First-principles data

tetragonal (P42/nmc) HfO2:Sm with Sm at a cation-site fraction of 12.5% and compensating V_O at an O-site fraction of 3.12% (0 GPa, Hf28Sm4O62 quasirandom supercell, single configuration) was studied in DFT (r2SCAN) (remark: not checked against measurements; the tetragonal cell is distorted, and is tetragonal only on average; nearer to cubic than to tetragonal), where its average high-frequency dielectric constant ε_∞ equals 4.66. Within transition-state theory with Eckart tunneling on r2SCAN-D4//ωB97X-D3(BJ), the homogeneous gas-phase silylation step Zn(C2H5)2 + SiH2Cl2 → Zn(SiHCl2)(C2H5) + C2H6 (remark: not checked against measurements) is found to have a base-10 logarithm of the limiting high-pressure rate constant k_∞ in cm³ molecule⁻¹ s⁻¹ at 100 °C of -32.4, a base-10 logarithm of the limiting high-pressure rate constant k_∞ in cm³ molecule⁻¹ s⁻¹ at 200 °C of -28.8, a base-10 logarithm of the limiting high-pressure rate constant k_∞ in cm³ molecule⁻¹ s⁻¹ at 300 °C of -26.4 and a base-10 logarithm of the limiting high-pressure rate constant k_∞ in cm³ molecule⁻¹ s⁻¹ at 400 °C of -24.7. Within DFT (r2SCAN), a Zn atom (bonded to 4 O; to 5 O without the defect; 3.54 Å from the defect) at interstitial H (charge -1; as a hydroxyl; nearest metals Ga at 2.4 Å, Zn at 2.6 Å, Ga at 2.6 Å, In at 2.7 Å and In at 2.9 Å) in amorphous InGaZnO4 cooled from the melt at 3 K/ps (remark: not checked against measurements; a learned potential made the glass; metals trap two of the electrons, and in HSE06 such forms are almost never as stable as charge +1; includes a lasting rearrangement of the glass; without the cell's charged background, about 0.2 eV higher per unit of positive charge; with the core hole its sign may differ) is found to have a Zn 1s BE shift (initial state only) vs. mean Zn BE of the defect-free film of 0.25 eV and an initial-state Zn 1s core-level shift (CLS) from the same atom's binding energy in the pristine structure of 0.19 eV. the gas-phase electron-impact dissociative ionization MoOF3 + e⁻ → O⁺ + MoF3 + 2e⁻ was studied in ωB97M-V//ωB97X-D3(BJ) (remark: not checked against measurements), where its thermodynamic threshold (T = 0 K) equals 19.59 eV. Within RPBE//rev-vdW-DF2, an adlayer of NiCp on Ni-terminated δ-Ni2Si(100) (axes b < a < c) (supercell area of 1.57 nm²) (remark: not checked against measurements; lies above a mixture of thinner and denser layers in rev-vdW-DF2) is found to have an average formation energy per adsorbate with respect to solid Ni, CH4 gas and H2 gas, 1.9 adsorbates/nm² of 6.02 eV and an average formation energy per adsorbate with respect to solid Ni, CH4 gas and H2 gas, 5.1 adsorbates/nm² of 7.40 eV. Within r2SCAN+rVV10, lanthanum–yttrium co-doped tetragonal HfO2 (P42/nmc), on 6.25% and 6.25% of cation sites respectively, with 3.12% of O sites vacant as compensation (0 GPa, Hf28La2Y2O62 quasirandom supercell, single configuration) (remark: this method missed its lab check; the tetragonal cell is distorted, and is tetragonal only on average) is found to have an energy referenced to the polar Pca21 structure of -2.5 meV per formula unit. Within one-shot HSE06 on r2SCAN+rVV10 orbitals and geometries, a free-standing (101) film of 6 cation layers cut from tetragonal (P42/nmc) HfO2 (indexed on a 3.6 × 3.6 × 5.2 Å cell, bare, doped with 1 Al for Hf and 1 F for O per 45 Å² cell, dopants in the outermost cation layer) (remark: not checked against measurements; the doped film is only metastable; the k-mesh can miss a band edge) is found to have an IP (surface near the dopants) of 8.02 eV, an ionization energy at the surface far from the dopants of 7.91 eV, an E_vac − E_CBM at the surface near the dopants of 2.01 eV, a surface electron affinity on the side of the slab furthest from the dopant atoms of 1.90 eV and a calculated bandgap (counting any surface states) of 6.01 eV. Ni in an interstitial position (Ni_i) in CW (space group P-6m2) was studied in DFT (r2SCAN) (remark: not checked against measurements), where its dissolution energy of Ni, referenced to bulk Ni equals 5.45 eV.